First-principles data

- cubic Si (space group No. 227), Sb dopant on the Si lattice site at the positive (interstitial) Frank partial, Burgers vector 1/3⟨111⟩, line along ⟨110⟩, fault plane (111), core structure: 5/7 ring, with every atom fourfold, one defect per 15.4 Å of line: DFT (r2SCAN) nearest-neighbor distance of Sb in bulk, q = +1 2.56 angstrom, Lowdin charge of Sb, bulk defect in charge state +1 0.34 e
- amorphous InGaZnO4 of low density (4.75 g/cm³), In atom (with a share of the trapped electrons; neighbours O at 2.11, 2.12 and 2.21 Å; nearest metal Zn at 2.64 Å; 1.87 Å from the defect) at an O vacancy (charge 0; the missing O was bonded to 2 In and 1 Zn; nearest metals Zn at 1.6 Å, In at 1.9 Å, In at 2.5 Å, Ga at 3.0 Å and Ga at 3.5 Å): DFT (r2SCAN) (remark: not checked against measurements; a learned potential made the glass; with the core hole its sign may differ) initial-state In 1s binding energy relative to the average for indium in the defect-free film 0.29 eV, initial-state ΔBE(In 1s) vs. the same atom without the defect -0.06 eV
- hcp Ru (space group No. 194), F_i migration, path: the lowest for long-range travel along one line: DFT (r2SCAN) (remark: the same calculation in PBEsol missed its lab check) lowest principal component of the activation elastic dipole tensor, transition state minus the orientation average of the ground state (positive if the crystal expands) -19.8 eV, ΔP2 (ΔP1 ≤ ΔP2 ≤ ΔP3), principal values of the saddle-point elastic dipole minus the orientation-averaged ground-state dipole, positive = expansive 8.3 eV, maximum eigenvalue of the elastic dipole difference P_saddle − ⟨Pgs⟩, with ⟨ ⟩ the average over orientations (positive = expansive) 8.3 eV
- gas-phase dissociative ionization e⁻ + HNMe2 → NHMe + CH3⁺ + 2 e⁻, parent molecule: dimethylamine: B2GP-PLYP-D3(BJ)//ωB97X-D3(BJ) (remark: this method's mean absolute error is over its lab check's limit) thermochemical threshold at 0 K 13.11 eV